{"compound": "CuZr2Ge4", "space_group": "Cmcm, no. 63", "method": "r²SCAN", "minimum over directions of the r2SCAN phonon-limited resistivity ρ at room temperature [μΩ cm]": 20.43}
{"compound": "Ca3MgH2", "space_group": "Cmcm", "method": "r²SCAN", "minimum over directions of the r2SCAN phonon-limited resistivity ρ at room temperature [μΩ cm]": 16.42}
{"compound": "Ga9Rh2Sc3", "space_group": "Immm, no. 71", "method": "r²SCAN", "minimum over directions of the r2SCAN phonon-limited resistivity ρ at room temperature [μΩ cm]": 31.24}
{"compound": "Zn3Ag2Ba", "space_group": "P6/mmm, no. 191", "method": "r²SCAN", "minimum over directions of the r2SCAN phonon-limited resistivity ρ at room temperature [μΩ cm]": 20.15, "resistivity anisotropy ρ_max/ρ_min (r2SCAN)": 2.53, "phonon-limited resistivity at 77 K from the Ziman formula (r2SCAN) [μΩ cm]": 7.65, "temperature coefficient of the phonon-limited resistivity at room temperature in r2SCAN [% per K]": 0.340, "Drude transport lifetime τtr at room temperature [fs]": 4.7, "unscreened plasma frequency ωp from the r²SCAN functional [eV]": 5.55}
{"compound": "cubic Laves phase Al2Sc", "method": "r²SCAN", "minimum over directions of the r2SCAN phonon-limited resistivity ρ at room temperature [μΩ cm]": 16.23}
{"compound": "ZrHf5C4", "space_group": "C2/m, no. 12", "method": "r²SCAN", "minimum over directions of the r2SCAN phonon-limited resistivity ρ at room temperature [μΩ cm]": 46.83}
{"compound": "ZrCa2N2", "space_group": "P-3m1, no. 164", "method": "r²SCAN", "minimum over directions of the r2SCAN phonon-limited resistivity ρ at room temperature [μΩ cm]": 10.75, "resistivity anisotropy ρ_max/ρ_min (r2SCAN)": 16.99, "phonon-limited resistivity at 77 K from the Ziman formula (r2SCAN) [μΩ cm]": 1.15, "temperature coefficient of the phonon-limited resistivity at room temperature in r2SCAN [% per K]": 0.448, "Drude momentum relaxation time at room temperature calculated with r²SCAN [fs]": 24.3, "unscreened plasma frequency ωp from the r²SCAN functional [eV]": 3.58}
{"compound": "Hf3Te2", "space_group": "I4/mmm, no. 139", "method": "r²SCAN", "minimum over directions of the r2SCAN phonon-limited resistivity ρ at room temperature [μΩ cm]": 42.34, "resistivity anisotropy ρ_max/ρ_min (r2SCAN)": 10.86, "phonon-limited resistivity at 77 K from the Ziman formula (r2SCAN) [μΩ cm]": 13.08, "temperature coefficient of the phonon-limited resistivity at room temperature in r2SCAN [% per K]": 0.343, "Drude momentum relaxation time at room temperature calculated with r²SCAN [fs]": 9.0, "unscreened plasma frequency ωp from the r²SCAN functional [eV]": 2.99}
{"compound": "PdCoAs4", "space_group": "P21/c, no. 14", "method": "r²SCAN", "minimum over directions of the r2SCAN phonon-limited resistivity ρ at room temperature [μΩ cm]": 62.83, "resistivity anisotropy ρ_max/ρ_min (r2SCAN)": 1.52, "phonon-limited resistivity at 77 K from the Ziman formula (r2SCAN) [μΩ cm]": 11.46, "relative temperature coefficient of the electron-phonon resistivity, d(ln ρ)/dT, at room temperature [% per K]": 0.364, "Drude momentum relaxation time at room temperature calculated with r²SCAN [fs]": 7.0, "unscreened plasma frequency ωp from the r²SCAN functional [eV]": 3.06}
{"compound": "TiSc8N6", "space_group": "R-3, no. 148", "method": "r²SCAN", "minimum over directions of the r2SCAN phonon-limited resistivity ρ at room temperature [μΩ cm]": 20.41}
{"compound": "Pd2YO4", "space_group": "I41/a, no. 88", "method": "r²SCAN", "minimum over directions of the r2SCAN phonon-limited resistivity ρ at room temperature [μΩ cm]": 22.20}
{"compound": "MgHf4N5", "space_group": "I4/m", "method": "r²SCAN", "minimum over directions of the r2SCAN phonon-limited resistivity ρ at room temperature [μΩ cm]": 11.92, "resistivity anisotropy ρ_max/ρ_min (r2SCAN)": 1.88, "phonon-limited resistivity at 77 K from the Ziman formula (r2SCAN) [μΩ cm]": 2.00, "temperature coefficient of the phonon-limited resistivity at room temperature in r2SCAN [% per K]": 0.429, "Drude momentum relaxation time at room temperature calculated with r²SCAN [fs]": 7.3, "unscreened plasma frequency ωp from the r²SCAN functional [eV]": 6.23}
{"compound": "Pd7Ca3Si4", "space_group": "C2/m, no. 12", "method": "r²SCAN", "minimum over directions of the r2SCAN phonon-limited resistivity ρ at room temperature [μΩ cm]": 35.29}
{"compound": "CaAg2Al3", "space_group": "P6/mmm", "method": "r²SCAN", "minimum over directions of the r2SCAN phonon-limited resistivity ρ at room temperature [μΩ cm]": 8.42}
{"compound": "CuAl2-type NiTa2", "method": "r²SCAN", "minimum over directions of the r2SCAN phonon-limited resistivity ρ at room temperature [μΩ cm]": 30.18, "resistivity anisotropy ρ_max/ρ_min (r2SCAN)": 1.57, "phonon-limited resistivity at 77 K from the Ziman formula (r2SCAN) [μΩ cm]": 6.85, "temperature coefficient of the phonon-limited resistivity at room temperature in r2SCAN [% per K]": 0.357, "Drude momentum relaxation time at room temperature calculated with r²SCAN [fs]": 7.7, "unscreened plasma frequency ωp from the r²SCAN functional [eV]": 3.99}
{"compound": "Sn2Se3", "space_group": "P-3m1", "method": "r²SCAN", "minimum over directions of the r2SCAN phonon-limited resistivity ρ at room temperature [μΩ cm]": 105.74, "resistivity anisotropy ρ_max/ρ_min (r2SCAN)": 1.76, "phonon-limited resistivity at 77 K from the Ziman formula (r2SCAN) [μΩ cm]": 26.56, "temperature coefficient of the phonon-limited resistivity at room temperature in r2SCAN [% per K]": 0.342, "Drude momentum relaxation time at room temperature calculated with r²SCAN [fs]": 6.0, "unscreened plasma frequency ωp from the r²SCAN functional [eV]": 2.58}
{"compound": "Al4PtLa", "space_group": "Cmcm, no. 63", "method": "r²SCAN", "minimum over directions of the r2SCAN phonon-limited resistivity ρ at room temperature [μΩ cm]": 19.12}
{"compound": "Er2NCl2", "space_group": "P-3m1, no. 164", "method": "r²SCAN", "minimum over directions of the r2SCAN phonon-limited resistivity ρ at room temperature [μΩ cm]": 35.71}
{"compound": "TlCdSr", "space_group": "C2/m, no. 12", "method": "r²SCAN", "minimum over directions of the r2SCAN phonon-limited resistivity ρ at room temperature [μΩ cm]": 34.72}
{"compound": "Nb2Se", "space_group": "C2/m, no. 12", "method": "r²SCAN", "minimum over directions of the r2SCAN phonon-limited resistivity ρ at room temperature [μΩ cm]": 89.27}
{"compound": "Ti6C3O2", "space_group": "C2/m, no. 12", "method": "r²SCAN", "minimum over directions of the r2SCAN phonon-limited resistivity ρ at room temperature [μΩ cm]": 24.59}
{"compound": "Nb7B4C4", "space_group": "Immm", "method": "r²SCAN", "minimum over directions of the r2SCAN phonon-limited resistivity ρ at room temperature [μΩ cm]": 20.82}
{"compound": "Cu4Zn3Ga2", "space_group": "R-3m", "method": "r²SCAN", "minimum over directions of the r2SCAN phonon-limited resistivity ρ at room temperature [μΩ cm]": 6.53}
{"compound": "ZrSc2N3", "space_group": "C2/m, no. 12", "method": "r²SCAN", "minimum over directions of the r2SCAN phonon-limited resistivity ρ at room temperature [μΩ cm]": 10.97, "resistivity anisotropy ρ_max/ρ_min (r2SCAN)": 1.03, "phonon-limited resistivity at 77 K from the Ziman formula (r2SCAN) [μΩ cm]": 0.41, "relative temperature coefficient of the electron-phonon resistivity, d(ln ρ)/dT, at room temperature [% per K]": 0.513, "Drude momentum relaxation time at room temperature calculated with r²SCAN [fs]": 13.9, "unscreened plasma frequency ωp from the r²SCAN functional [eV]": 5.63}